DFT results

Formula & Space group & Method & Average Pt-site bond length (12 nearest neighbors) [Å] \\
\hline
PtPd2Co & P2/m, #10 & GGA-PBEsol & 2.693 \\
Al2PtRh & C2/m, #12 & GGA-PBEsol & 2.740 \\
CuPt2Co & P2/m, #10 & GGA-PBEsol & 2.658 \\
MnFePd3Pt3 & P2/m & GGA-PBEsol & 2.723 \\
Cu4AgPt & Pm, #6 & GGA-PBEsol & 2.651 \\
Al2CuPt & Cm, #8 & GGA-PBE & 2.759 \\